WC gives In3 Te4 Tl5 (space group #156) (remark: doubtful: it includes the strain energy of another functional's geometry) an energy relative to the composition-weighted average of In2Te and Tl2Te in their P-3m1 forms of 6.318 meV/atom.